Computed values

orthorhombic AlIn5P5Sb (Pmm2, No. 25) (-1% axial strain in the [100] direction) was studied in GFN1-xTB (tight binding), where its volume per atom equals 26 Å3/atom.

hexagonal Sc3O (P6322, No. 182) ((0001) biaxial strain, ε = +1%) was studied in PBEsol, where its volume per atom equals 17 Å3/atom.

Within PBEsol, monoclinic Ni5Pd2Co5 (C2/m, No. 12) is found to have a volume per atom of 11 Å3/atom.

trigonal NiPt2PdGe2 (P3m1, No. 156) was studied in LDA, where its volume per atom equals 15 Å3/atom.